Calculated properties

With r²SCAN, we obtain for YK2SbTe4 (P2/m, #10) a lattice parameter along the a axis of 7.831 Å, a b-axis lattice constant of 4.486 Å and a lattice parameter c of 8.563 Å.
With HISS, we obtain for a (100)-oriented surface of Sn6Fe4Mg (I-42m, #121) (9.8 Å thick layer) a calculated bandgap of 0.00 eV.
With HSE06, we obtain for Ni substituting for Au in BaMg2Au2 (I4/mmm) (1 in 10) a density of electronic states g(E) within roughly 0.4 eV on either side of the Fermi level of 0.440 states/eV per atom.
Calculations on a (0001)-oriented surface of Ga3Pt3Sc (R-3, #148) (11.7 Å thick layer) with r²SCAN yield a ⟨dNN⟩ of 2.531 Å, an extent of the slab's atomic coordinates along the surface normal of 10.90 Å and a closest atom–atom distance of 2.488 Å.
Calculations on a (110)-oriented surface of ZnAg4Pd5 (P4/mmm, #123) (6.0 Å thick layer) with PBEsol yield a density of electronic states g(E) within roughly 0.2 eV on either side of the Fermi level of 0.576 states/eV per atom.
Calculations on a (100)-oriented surface of Y3GeTe2 (Immm, #71) (8.4 Å thick layer) with r²SCAN yield a ⟨dNN⟩ of 2.900 Å, an extent of the slab's atomic coordinates along the surface normal of 6.802 Å and a closest atom–atom distance of 2.741 Å.
With HISS, we obtain for a (001)-oriented surface of PtZrSi2 (Cmcm, #63) (9.8 Å thick layer) a work function Φ of 4.56 eV.
Calculations on the neutral S vacancy in SnZrS2Te2 (P-3m1, #164) (24-atom host supercell, chemical potentials taken from the elemental phases) with r²SCAN+D3(BJ) yield an E_form of 4.03 eV.
Calculations on the (110) surface of FeCo5 (P4/mmm) (6.9 Å film) with vdW-DF-C09 (remark: doubtful: it includes the strain energy of another functional's geometry) yield a surface energy per unit area of 3.42 J/m^2.
Calculations on a neutral O interstitial in CaRuO4 (I41) (24-atom cell) with PBEsol+U yield a total magnetization of the cell of 0.097 μ_B and a maximum atom-resolved spin moment of 0.943 μ_B.
Calculations on Ag6NbTa2 (R-3m, #166) with r²SCAN yield a ρ of 11.91 g/cm3, a ⟨dNN⟩ of 2.695 Å, a lattice parameter along the a axis of 8.102 Å, a lattice parameter c of 8.107 Å, a mean interatomic distance between niobium and its 14 nearest neighbouring atoms of 2.974 Å and a mean interatomic distance between tantalum and its 14 nearest neighbouring atoms of 2.975 Å.
With r²SCAN, we obtain for CdZnGe2As4 (I-4) a cell volume per atom of 23.9 Å^3/atom.
Calculations on an Au substitutional on Pd in PdTa3 (Pm-3n, #223) (1/8 substitution) with optB88-vdW yield a density of electronic states g(E) within roughly 0.4 eV on either side of the Fermi level of 1.036 states/eV per atom.
Calculations on a two-dimensional crystal of Ti2Hf3Se10 (C2/m, #12) (layer count 1) with rVV10 yield a formation energy from the elements of -1.09 eV atom⁻¹.
With r²SCAN+rVV10, we obtain for a (010)-oriented surface of RuCa2Si2 (C2/m, #12) (6.4 Å thick layer) (remark: doubtful: it includes the strain energy of another functional's geometry) a surface energy per unit area of 1.47 J/m^2.
Calculations on Au substituting for Pt in SrMgHfPt2 (I-4m2) (1 in 10) with MVS yield a density of electronic states g(E) within roughly 0.4 eV on either side of the Fermi level of 0.610 states/eV per atom.
With PBEsol, we obtain for RbICl6 (R-3m, #166) a threshold energy for strong absorption (10 per micrometer) of 2.125 eV, a reflectance at 589 nm of 33.25 %, an index of refraction n for 589 nm light of 3.682, a k (589 nm) of 0.380, an index of refraction n for 193 nm light of 1.277 and a k (193 nm) of 0.003.
Calculations on a (10-10)-oriented surface of Al2InP2As (P63mc, #186) (6.9 Å thick layer) with HISS yield a calculated bandgap of 1.89 eV.
With HSE06, we obtain for Hg3Au2Y2 (C2/m, #12) a density of electronic states g(E) within roughly 0.4 eV on either side of the Fermi level of 0.460 states/eV per atom.
Calculations on In4Ag (I4/m, #87) with HSE06 (remark: doubtful: it includes the strain energy of another functional's geometry) yield a formation energy from the elements of 0.03 eV atom⁻¹.
With r²SCAN, we obtain for a S substitutional on Si (11-fold site) in Al2Fe3Si3 (P-1, #2) (1/12 substitution) a total magnetization of the cell of 2 μ_B and a maximum atom-resolved spin moment of 0.801 μ_B.
Calculations on Si5CGe4 (I-4, #82) with r²SCAN yield a lattice parameter along the a axis of 8.345 Å and a lattice parameter c of 5.303 Å.
With r²SCAN+D3(BJ), we obtain for a Mo substitutional on vanadium (site 2 of 3) in pentavanadium octasulfide (C2/m, #12) (1/10 substitution) (remark: doubtful) a density of electronic states g(E) within roughly 0.4 eV on either side of the Fermi level of 0.354 states/eV per atom, a near-EF spin polarization of 62.76 % and a maximum atom-resolved spin moment of 1.857 μ_B.
Calculations on a (010)-oriented surface of InCuSTe (Cc, #9) (12.4 Å thick layer) with r²SCAN+rVV10 yield a CBM depth below vacuum of 4.09 eV.
With PBEsol, we obtain for the neutral As vacancy (site 2 of 6) in Al2Ga3BAs6 (P3m1, #156) (48-atom host supercell) (remark: doubtful: the moment doesn't fit the electron count, so bands are partly filled on this k-mesh) a calculated E_LUMO − E_HOMO of 0.000 eV.
Calculations on CdLiCs2F6 (Fm-3m, #225) with MS0 yield a formation energy from the elements of -2.34 eV atom⁻¹.
With HISS, we obtain for a neutral C antisite on the S site in Hf8C3N3S2 (P-3m1, #164) (48-atom host supercell) a density of electronic states g(E) within roughly 0.4 eV on either side of the Fermi level of 0.211 states/eV per atom.
Calculations on a N substitutional on O (4-fold site) in VKS2O8 (R-3, #148) (1/32 substitution) with PBEsol yield a total magnetization of the cell of 7 μ_B and a maximum atom-resolved spin moment of 1.530 μ_B.
Calculations on Zr2TaSeS4Te (Cm) with rVV10 yield a density of electronic states g(E) within roughly 0.4 eV on either side of the Fermi level of 0.426 states/eV per atom, a G_Hill of 21.19 GPa, a Hill Young's modulus EH of 52.79 GPa, a highest phonon frequency at q = 0 for the cell used in the calculation of 320.5 1/cm, a ΔH_mix relative to Zr2TaSe5Te (Cm) and Zr2TaS5Te (Cm) of -4.715 meV per atom and a Poisson's ratio (Hill) of 0.246.
With optB88-vdW, we obtain for a Nb substitutional on Ti (12-fold site) in WTi (R3, #146) (1/16 substitution) a density of electronic states g(E) within roughly 0.4 eV on either side of the Fermi level of 1.115 states/eV per atom.
Calculations on a (110)-oriented surface of Al3Au4 (I4/mmm, #139) (12.2 Å thick layer) with SCAN+rVV10 (remark: doubtful) yield a density of electronic states g(E) within roughly 0.2 eV on either side of the Fermi level of 0.292 states/eV per atom.
With PBEsol, we obtain for a (0001)-oriented surface of Mo6V (R-3m, #166) (12.6 Å thick layer) a surface energy per unit area of 3.41 J/m^2.